The O 1s core level of Ba5Ta4O15 (space group P-3m1) was studied in HSE06, where its binding energy from the valence band top equals 526.40 eV. Within r2SCAN, matlockite-type barium fluorochloride (at 600 K) is found to have a lattice thermal conductivity of 1.4 W/(m K), an isotopically pure lattice thermal conductivity of 1.4 W/(m K), a lattice thermal conductivity in 100 nm grains of 1.2 W/(m K), a lattice thermal diffusivity of 0.82 mm²/s, an isochoric heat capacity of 1.74 MJ/(m³ K) and a heat capacity weighted anharmonic linewidth percent of frequency of 6.2. Within r2SCAN, RbBe₂PH₂ (space group Cmcm, No. 63) (at 300 K) is found to have a cubic forces at classical thermal displacements percent of harmonic of 20, a four phonon percent of heat carrying phonons scattering of 11 and a tunnelling percent of conductivity of 3. Within HSE06 + SOC, LuPdAs (space group P-62m, No. 189) is found to have a undoped carriers of each sign (300 K) of 1.5e+20 per cm³, a undoped carriers of each sign (600 K) of 2.1e+20 per cm³ and a undoped carriers of each sign (900 K) of 3e+20 per cm³. gallium(III) sulfide (space group Imm2, No. 44) was studied in r2SCAN, where its largest shear thickness coupling k2 equals 3.4 %, its largest clamped film e31f equals 0.26 C/m² and its largest harvesting figure equals 0.88 GPa. Mg₃Hf₂ZrN₆ (space group C2/m, No. 12) was studied in r2SCAN, where its vibrational free energy (50 K) equals 68 meV/atom, its vibrational free energy (100 K) equals 67 meV/atom, its vibrational free energy (200 K) equals 59 meV/atom, its vibrational free energy (298 K) equals 45 meV/atom, its vibrational free energy (600 K) equals -36 meV/atom and its vibrational free energy (1000 K) equals -199 meV/atom. Within r2SCAN+U, Ca₂NiTe₄O₁₀Cl₂ (space group P-1, No. 2) (at 300 K) is found to have a frequency below which heat is carried in 100 nm grains (50%) of 55 cm-1 and a frequency below which heat is carried in 100 nm grains (90%) of 307 cm-1. Within r2SCAN+rVV10, strontium arsenide (space group Pnma, No. 62) (at 300 K) is found to have a median free path (heat carriers) of 13 nm, a median speed (heat carriers) of 2.0 km/s and a median lifetime (heat carriers) of 6.1 ps. Within HSE06 + SOC, holes in YPO4 (space group P21/c) (remark: The holes are so heavy that they may hop rather than move in bands, which the calculation assumes) is found to have a Seebeck coefficient at 600 K (doping 1e+18 per cm³) of 788 μV/K, a Seebeck coefficient at 600 K (doping 1e+19 per cm³) of 590 μV/K, a Seebeck coefficient at 600 K (doping 1e+20 per cm³) of 392 μV/K and a Seebeck coefficient at 600 K (doping 1e+21 per cm³) of 193 μV/K. Within r2SCAN + SOC, holes in bismuth sulfate (space group R-3, No. 148) (remark: The holes are so heavy that they may hop rather than move in bands, which the calculation assumes) is found to have a Seebeck coefficient at 300 K (doping 1e+18 per cm³) of 790 μV/K, a Seebeck coefficient at 300 K (doping 1e+19 per cm³) of 591 μV/K, a Seebeck coefficient at 300 K (doping 1e+20 per cm³) of 392 μV/K and a Seebeck coefficient at 300 K (doping 1e+21 per cm³) of 186 μV/K. Electrons in B1 aluminum nitride was studied in HSE06 + SOC, where its Seebeck coefficient at 600 K (doping 1e+18 per cm³) equals -567 μV/K, its Seebeck coefficient at 600 K (doping 1e+19 per cm³) equals -370 μV/K, its Seebeck coefficient at 600 K (doping 1e+20 per cm³) equals -186 μV/K and its Seebeck coefficient at 600 K (doping 1e+21 per cm³) equals -70 μV/K. Within r2SCAN, InGeNbO6 (space group P42nm) is found to have an electronic permittivity of 4.85, an ionic permittivity of 17.4, a refractive index of 2.20, a birefringence of 0.089, a reflectance below the gap of 0.141 and an electronic polarisability of 13.6 Å³ per formula unit. Within r2SCAN, γ-cadmium hydroxide (remark: signs depend on the cell's orientation) is found to have a piezoelectric stress coefficient (e11) of -0.53 C/m², a piezoelectric stress coefficient (e12) of -0.38 C/m², a piezoelectric stress coefficient (e13) of -0.07 C/m², a piezoelectric stress coefficient (e15) of 0.10 C/m², a piezoelectric stress coefficient (e24) of -0.17 C/m² and a piezoelectric stress coefficient (e26) of -0.55 C/m². Within HSE06 + SOC, electrons in beta-SbO2 (space group C2/c) is found to have a Seebeck coefficient at 900 K (doping 1e+18 per cm³) of -655 μV/K, a Seebeck coefficient at 900 K (doping 1e+19 per cm³) of -457 μV/K, a Seebeck coefficient at 900 K (doping 1e+20 per cm³) of -261 μV/K and a Seebeck coefficient at 900 K (doping 1e+21 per cm³) of -86 μV/K. Holes in ammonium metaarsenite (space group P2₁/c, No. 14) was studied in r2SCAN + SOC, where its Seebeck coefficient at 900 K (doping 1e+18 per cm³) equals 788 μV/K, its Seebeck coefficient at 900 K (doping 1e+19 per cm³) equals 589 μV/K, its Seebeck coefficient at 900 K (doping 1e+20 per cm³) equals 391 μV/K and its Seebeck coefficient at 900 K (doping 1e+21 per cm³) equals 192 μV/K. Holes in Pb₃SnTe₄ (space group P4/mmm, No. 123) was studied in r2SCAN + SOC (remark: The undoped crystal's own electrons and holes change the coefficient by 10 μV/K or more up to 10¹⁹ per cm³ at 300 K, up to 10¹⁹ at 600 K and up to 10²⁰ at 900 K, and the second set's often at heavier doping and lower temperature too. Those values, of which some even have their sign reversed, hang on the gap, and on giving electrons and holes the same relaxation time. r2SCAN usually makes a gap too narrow. HSE06 gives these bands a gap of 0.06 eV), where its highest power factor over relaxation time (300 K) equals 29 ×10¹⁰ W/(m K² s), its highest power factor over relaxation time (600 K) equals 63 ×10¹⁰ W/(m K² s) and its highest power factor over relaxation time (900 K) equals 93 ×10¹⁰ W/(m K² s).